Simulation summary

When Ru diffusion in fcc Ir (bulk) is calculated with r²SCAN (remark: this method missed its lab check; not relaxed in its magnetic state), the excess energy of the Ru_Ir–V_Ir defect complex over the most favorable Ru state there is 1.66 eV.